DFT results

According to r2SCAN+rVV10, TlTaS3 (Pnma, #62) has a density ρ of 6.96 g/cc, an energy relative to the most stable decomposition products of -36 meV atom⁻¹ and a cohesive energy per atom of 4.94 eV per atom.
At the r2SCAN+rVV10 level, Ba2ZnSi2O7 (C2/c, #15) shows a theoretical band gap of 4.75 eV.